Computed values

La6In2NO (No. 225), neutral V_La defect, 40-atom supercell, elemental reference states / MACE-MPA-0 (machine-learned potential) / ΔEf: 1.51 eV
Ba2YHfO6 (No. 225), neutral Y_Ba defect, 40-atom supercell, elemental reference states / rVV10 (remark: doubtful: it includes the strain energy of another functional's geometry) / ΔEf: -0.84 eV
orthorhombic EuI2 (No. 61), neutral V_I defect (3-fold site), supercell of 24 atoms, under iodine-rich conditions / PBEsol / ΔEf: 3.64 eV
LaMn2Rh3 (No. 191), neutral V_Mn defect, 36-atom supercell, elemental reference states / r²SCAN+rVV10 / ΔEf: 1.75 eV